Computed values

formula; system; method; remark; result
TiO2(101) (anatase, clean surface); ordered monolayer of the thiol C11H24OS (R-SH → RS* + H*, R = 11-hydroxyundecyl, H* on a surface anion), 2.58 molecules per nm², 1 per cell; rev-vdW-DF2; protons moved, so the layer isn't quite the equation's product; "count of tail torsion angles in the gauche state 0 per cell; average number of molecule–surface bonds 1 per molecule; adsorbate sulfur to surface titanium bond length 2.73 Å"
clean Mo(110) single-crystal surface; ordered monolayer of the carboxylic acid C9H18O2 (R-COOH → RCOO* + ½ H2, R = octyl), 3.58 molecules per nm², 1 per cell; rev-vdW-DF2; a carboxylate has bent over, and binds through its carbon too; "count of tail torsion angles in the gauche state 0 per cell; average number of molecule–surface bonds 6 per molecule; average O(molecule)–Mo(surface) bond distance 2.17 Å; average C(molecule)–Mo(surface) bond distance 2.40 Å"
bare Cu(100); ordered monolayer of the phosphonic acid C10H6F17O3P (R-PO(OH)2 → RPO3H* + ½ H2, R = 1H,1H,2H,2H-perfluorodecyl), 2.63 molecules per nm², 1 per cell; rev-vdW-DF2; -; "count of tail torsion angles in the gauche state 0 per cell; average number of molecule–surface bonds 3 per molecule; average O(molecule)–Cu(surface) bond distance 2.16 Å"
clean W(110) single-crystal surface; ordered monolayer of the phosphonic acid C4H11O3P (R-PO(OH)2 → RPO3H* + ½ H2, R = butyl), 3.54 molecules per nm², 1 per cell; rev-vdW-DF2; -; "count of tail torsion angles in the gauche state 0 per cell; average number of molecule–surface bonds 2 per molecule; average O(molecule)–W(surface) bond distance 2.15 Å"